At the DFT-r2SCAN level, Cr₃Ta₂NbC₆ (chromium tantalum niobium carbide) (P3m1) shows a density of states within about 0.4 eV of the Fermi energy of 0.343 states/eV per atom, a spin polarization near the Fermi level of 30.35 % and a max. atomic spin moment ms of 2.248 μB.
According to rVV10, a sheet of Pt2S3Se (Cm) (1 layer) (remark: doubtful) has an ionization energy of 6.5 eV.
At the DFT-HSE06 level, the (11-20) surface of Li4SrAs2 (R-3m) (10.9 Å film) shows an ionization energy of 4.2 eV.
According to DFT-PBEsol, a neutral interstitial B atom (Bᵢ) in intermetallic Ca₂PdZn₇ (P-4m2) (30-atom supercell) has a density of states within about 0.4 eV of the Fermi energy of 0.422 states/eV per atom.
According to DFT-PBEsol, Mg2ZnS2Se (Cmc21) (remark: without LO-TO splitting) has a top zone-centre optical mode of 341 cm-1.
According to mBEEF, Hg₂ZnSTe₂ (I-4m2) (remark: doubtful: the gap is so narrow that the bands may be crossed or inverted) has a calculated VBM–CBM gap of 0.0 eV.
At the r²SCAN+SOC level, intermetallic TaPt₂ (001) (I4/mmm) (4.2 Å thick layer) shows a γ_surf of 2.5 J m⁻².
According to DFT-r2SCAN, a neutral La-on-Ag antisite in LaAg3Zn2 (P6/mmm) (36-atom cell) has a density of states within about 0.4 eV of the Fermi energy of 0.504 states/eV per atom.
According to DFT-PBEsol, Ru substituting for Fe in FeIr2Pt (I-4m2) (1 in 8) has a density of states within about 0.4 eV of the Fermi energy of 1.081 states/eV per atom, a spin polarization near the Fermi level of -8.95 %, a total spin magnetic moment of the cell of 20.93 μB and a max. atomic spin moment ms of 2.809 μB.
At the r²SCAN+SOC level, the (100) surface of BaPd2Sb2 (P4/nmm) (7.1 Å film) (remark: doubtful: it includes the strain energy of another functional's geometry) shows a γ_surf of 0.7 J m⁻².
At the DFT-r2SCAN level, the (101) surface of Ga2Sn2Bi (I4/mmm) (3.8 Å film) shows a density of states within about 0.2 eV of the Fermi energy of 0.569 states/eV per atom.
According to DFT (LDA), NiAu2 (C2/m) (remark: doubtful: it includes the strain energy of another functional's geometry) has a formation enthalpy of 0.1 eV atom⁻¹.